Computed values

amorphous SiO₂ slab with an areal density of 4.1 OH per nm², etch step (*O)3Si(OH) + HF(g) + MeOH(g) → (*O)3SiF + CH3OH(g) + H2O(g) (HF replacing OH, with MeOH as the proton's relay), site with one Si atom initially bonded to four O atoms (1.59, 1.61, 1.64, 1.65 Å), 1.45 nm² surface cell | RPBE//r²SCAN+rVV10 (remark: not checked against measurements; one patch of a glass that a learned potential made; one site of one small amorphous model; the surface is metastable, as it has a lower form) | combined adsorption energy of the two reactant molecules before reaction (negative = exothermic): -0.81 eV | ΔE (separated reactants → separated products): -0.19 eV | minimum ΔE_rxn over the sites sampled (separated reactants → separated products): -0.33 eV | energy change from the separated reactants to the products as adsorbed, desorption not included: -0.25 eV
Si(100)-(2×1):H with one H on each dimer atom, etch step (*Si)2(*SiH)SiH + HF(g) + H2O(g) → (*Si)(*SiH)SiHF + *SiH + H2O(g) (HF breaking the Si-Si back bond, with H2O as the proton's relay), periodic surface cell, 1.18 nm² in area | ωB97M-V//r²SCAN+rVV10 (remark: not checked against measurements) | combined adsorption energy of the two reactant molecules before reaction (negative = exothermic): -0.74 eV | ΔE (separated reactants → separated products): -0.53 eV | energy change from the separated reactants to the products as adsorbed, desorption not included: -0.91 eV | desorption energy of the gaseous reaction product: 0.37 eV